Calculated properties

Within PBEsol+D3(BJ), SrIn₂O₄ in I4/mmm is found to have a formation energy of -2.0 eV/atom. WMo₂Se₄Te₂ in P3m1 was studied in HSE06 (remark: doubtful: it includes the strain energy of another functional's geometry), where its formation energy equals -0.5 eV/atom. Within r2SCAN+rVV10, Nb₄Te₇Se in Cm is found to have a formation energy of -0.6 eV/atom. Within PBEsol, CaFeNiSi₂ in C2 is found to have a formation energy of -0.6 eV/atom. Within PBEsol, MgZnSeTe in R3m is found to have a formation energy of -0.7 eV/atom. In₄Al₃P₆Sb in R3m was studied in vdW-DF-cx (remark: doubtful: it includes the strain energy of another functional's geometry), where its formation energy equals -0.3 eV/atom. Within rev-vdW-DF2, SnSSe in Pm is found to have a formation energy of -0.4 eV/atom. Within r2SCAN, Ta4SiC2P in P-6m2 is found to have a formation energy of -0.7 eV/atom.